According to r²SCAN+D3(BJ), a two-dimensional crystal of HfSSe (C2/m) (3-layer) has a harmonic mean of the directional hole effective masses of 0.207 m₀. At the PBE+D3(BJ) level, a two-dimensional crystal of WSTe (P-3m1) (2-layer) shows a harmonic mean of the directional hole effective masses of 0.467 m₀. At the DFT (PBE) level, ScZnAlO4 (R3m) (remark: doubtful) shows a harmonic mean of the directional hole effective masses of 1.843 m₀. According to PBE+D4, gallium(II) sulfide (R-3m) has a harmonic mean of the directional hole effective masses of 0.387 m₀.